Calculated properties

* CdHgS2 (space group I-42d, no. 122): r²SCAN calculated band gap 0.64 eV
* NbWTi4Si2C8 (space group Pm, no. 6): HSE06 energy of formation -0.07 eV/atom